Q: What does HSE06 give for the (100) surface of SrNbO3 (Pnma) (8.5 Å film)?
A: The electronic DOS in a window of about ±0.2 eV centered on the Fermi energy is 0.283 states/eV per atom.

Task: estimate the PBEsol result for the (112̄0) surface of InAl₂ (P3̄m1, trigonal) (6.0 Å thick layer).
Answer: surface energy γ 0.68 J/m2

Task: estimate the WC result for a neutral Si vacancy (site 1 of 3) in La2RhNi3Si4 (P-4m2) (30-atom cell, from the pure elements) (remark: doubtful: it includes the strain energy of another functional's geometry).
Answer: E_form 2.63 eV

Task: estimate the PBEsol result for a zirconium substitutional on gallium in hexagonal GaTe (substituted fraction x = 1/16).
Answer: theoretical ε(lowest unoccupied) − ε(highest occupied) 0.000 eV

Task: estimate the r2SCAN result for the (001) surface of CaAs2 (Pnma) (20.7 Å film) (remark: doubtful).
Answer: vacuum work function 3.46 eV

Task: estimate the PBEsol result for pyrite-type CdSe₂ (remark: doubtful).
Answer: ε(0) 19.3

Q: What does PBEsol give for a neutral gallium antisite on the phosphorus site (site 2 of 2) in GaAl₆P₄As₃ (Imm2, orthorhombic) (supercell size: 28 atoms) (remark: doubtful)?
A: The net spin magnetization integrated over the cell is 0.498 Bohr magnetons and the maximum local spin moment is 0.077 Bohr magnetons.

Task: estimate the r2SCAN result for a chlorine substitutional on boron (site 2 of 2) in rhombohedral MoB₂ (substituted fraction x = 1/16).
Answer: energy of substitution 9.29 eV

Task: estimate the optB88-vdW result for Al5AsTe2Se2 (Immm).
Answer: V/N 22.4 Å^3/atom

Task: estimate the MS-B86bl result for V8Ga4B3C (R3m) (remark: doubtful: it includes the strain energy of another functional's geometry).
Answer: ΔEf -0.42 eV atom⁻¹

Q: What does optB86b-vdW give for a vanadium substitutional on lead (site 1 of 2) in NaIrPb₂O₆ (R3, rhombohedral) (substituted fraction x = 1/6)?
A: The electronic DOS in a window of about ±0.4 eV centered on the Fermi energy is 0.442 states/eV per atom.

Q: What does r2SCAN give for the (112̄0) surface of Co₃PdNi₂ (P6̄m2, hexagonal) (5.1 Å thick layer)?
A: The surface energy γ is 2.14 J/m2.

Task: estimate the PBEsol result for MgCuP (P6̄2m, hexagonal).
Answer: V/N 14.4 Å^3/atom

Q: What does PBEsol give for Mo₂Ru₅ (R3̄m, rhombohedral)?
A: The ΔEf is 0.15 eV atom⁻¹.

Task: estimate the PET-OMat-S (machine-learned potential) result for LaLuB₄C₄ (P4/m, tetragonal).
Answer: V/N 10.7 Å^3/atom

Task: estimate the PET-MAD-S 1.6 (machine-learned potential) result for the (101̄0) surface of ThNF (R3̄m, rhombohedral) (3.4 Å thick layer).
Answer: surface energy γ 1.20 J/m2

Task: estimate the HSE06 result for the (110) surface of HfTi4N5 (I4/mmm) (8.6 Å film).
Answer: vacuum work function 2.30 eV

Q: What does PET-OMat-S (machine-learned potential) give for BaWFeP₂ (I4̄m2, tetragonal)?
A: The ΔEf is -0.59 eV atom⁻¹.

Task: estimate the LDA result for Zn substituting for In in Ti6MnIn2 (P-62m) (1 in 6).
Answer: electronic DOS in a window of about ±0.4 eV centered on the Fermi energy 1.262 states/eV per atom

Q: What does SG4 give for the (112̄0) surface of LaPdP (P6₃/mmc, hexagonal) (6.3 Å thick layer)?
A: The electronic DOS in a window of about ±0.2 eV centered on the Fermi energy is 0.197 states/eV per atom.

Task: estimate the HSE06 result for the (010) surface of IrF₄ (Fdd2, orthorhombic) (9.5 Å thick layer).
Answer: ⟨dNN⟩ 1.864 angstrom, film thickness t from the outermost nuclear positions 11.23 angstrom and shortest interatomic distance d_min 1.819 angstrom

Task: estimate the rev-vdW-DF2 result for the (100) surface of NbIr (Pmma, orthorhombic) (13.7 Å thick layer).
Answer: electronic DOS in a window of about ±0.2 eV centered on the Fermi energy 0.643 states/eV per atom

Q: What does PBEsol give for CsRhSe₂ (P3̄m1, trigonal)?
A: The Debye characteristic temperature from elastic data is 245.8 K.

Task: estimate the HSE06 result for ScInGaN3 (C2).
Answer: theoretical widest gap in the density of states around EF 3.065 eV and theoretical ε(lowest unoccupied) − ε(highest occupied) 3.065 eV